Simulation summary

Formula & Symmetry & Case & Functional & Remark & Result \\
\hline
bare NiAl(110) & - & surface Al atom (bonded to 6 Ni and 2 Al, and to F and N of the adsorbate; 0.3 Å above the adsorbate-free surface's top heavy atom) beside reacted NF3 (split into N (on Al and Ni) and 3 × F (on Al)), coverage 1.08 per nm² & r²SCAN on r²SCAN+rVV10 geometries & other products may be lower & ground-state QTAIM charge of Al 2.05 e; Al Bader charge (core-hole state, incl. hole charge) 1.35 e \\
α-Al2O3 & R-3c & vacancy of O next to a vacancy of O, charge 0, atom: Al with 4 O at 1.87 to 2.06 Å, 1.7 Å from the defect & r2SCAN & the vacancy's electrons may be shared out unevenly & Al Bader charge q (ground state) 1.58 e; Δq$_{Bader}$(Al) relative to the pristine bulk -0.93 e \\
wurtzite gallium nitride & - & Al$_{Ga}$-H$_{i}$, charge +1, atom: Al with 4 N at 1.87 to 1.90 Å, part of the defect & r2SCAN & - & Al Bader charge q (ground state) 2.41 e \\
w-aluminum nitride & - & Ge$_{Al}$-N$_{i}$, charge state 0 & r2SCAN & - & Al Bader charge (mean of 3 atoms, 3.2 Å from defect centre) 2.41 e; N Bader charge (mean of 2 atoms, 3.2 Å from defect centre) -2.40 e; Al Bader charge (mean of 2 atoms, 3.7 Å from defect centre) 2.41 e; N Bader charge (mean of 2 atoms, 4.4 Å from defect centre) -2.41 e \\
clean Al(111) & - & surface Al atom (bonded to 9 Al, and to N of the adsorbate; 0.1 Å above the adsorbate-free surface's top heavy atom; one of 3 alike) beside adsorbed atomic N, adsorbate coverage of 0.91 per nm² & r²SCAN on r²SCAN+rVV10 geometries & - & ground-state QTAIM charge of Al 0.93 e; Al Bader charge (core-hole state, incl. hole charge) -0.19 e \\
clean RuAl(110) surface & - & surface Al atom (bonded to 6 Ru and 3 Al, and to Cl of the adsorbate; level with the adsorbate-free surface's top heavy atom; one of 2 alike) beside reacted SiMe2Cl2 (split into C2H6Si (on Ru) and 2 × Cl (on Al and Ru)), adsorbate coverage of 1.00 per nm² & r²SCAN on r²SCAN+rVV10 geometries & other products may be lower & ground-state QTAIM charge of Al 1.86 e; Al Bader charge (core-hole state, incl. hole charge) 0.54 e \\
ditungsten carbide (W$_{2}$C) & P$\bar{3}$1m & Al hopping between interstitial positions & r2SCAN & - & Q$_{B}$(Al, TS) from Bader charge analysis 1.95 e; μ(Al) at the transition state 0.0 Bohr magnetons; V$_{rel}$ (saddle point) 14.7 Å3; minimum Al-C distance at the transition state 2.09 angstrom; minimum Al-W distance at the transition state 2.36 angstrom \\
tungsten (W) & Pm$\bar{3}$n & vacancy-mediated migration of Al, W-site substitutional–vacancy pair, vacancy also on the W site & r2SCAN & - & Q$_{Bader}$(Al), lowest-energy state 1.32 e; Al magnetic moment in the lowest-energy configuration 0.0 Bohr magnetons; defect relaxation volume in the ground state -8.3 Å3; closest Al-W contact in the lowest-energy structure 2.77 angstrom \\
α-quartz silica & P3$_{2}$21 & Al$_{Si}$-H$_{i}$, charge 0, atom: Al with 4 O at 1.69 to 1.89 Å, part of the defect & r2SCAN & - & Al Bader charge q (ground state) 2.49 e \\
isolated Al atom dissolved in borosilicate glass (B/Si = 4/15) & - & charge q = +1, average of all cells & r2SCAN & the glass is a bond-switching model & Bader charge of Al at the start of migration 2.60 e; M$_{tot}$ (initial state of migration) 0 Bohr magnetons; shortest interatomic distance to Al in the initial state of migration 1.69 angstrom; lattice strain energy of the amorphous network before the migration jump 10.98 eV \\
single Al adatom on suspended single-layer 1H-MoS$_{2}$ containing one S vacancy in its upper face, at 2% biaxial tension & - & adatom arriving from the upper side, at its relaxed position & r²SCAN+rVV10 & - & Q$_{B}$(Al) 0.74 e; Hirshfeld spin moment of Al 0.85 Bohr magnetons; total magnetisation 3 Bohr magnetons; d$_{min}$(Al–Mo) 2.77 angstrom \\